[DFT (PBEsol)] Co₄Fe₆NiPt (No. 12): mean separation ⟨d⟩ between nickel and its 12 closest neighbors = 2.526 Å, mean separation ⟨d⟩ between platinum and its 12 closest neighbors = 2.555 Å
[DFT (PBE)] AgFe₃Ni₂Pt₆ (No. 12): mean separation ⟨d⟩ between nickel and its 12 closest neighbors = 2.712 Å, mean separation ⟨d⟩ between silver and its 12 closest neighbors = 2.758 Å
[DFT-LDA] Au₄Fe₃Ni (No. 10): mean separation ⟨d⟩ between nickel and its 12 closest neighbors = 2.686 Å, mean separation ⟨d⟩ between gold and its 12 closest neighbors = 2.714 Å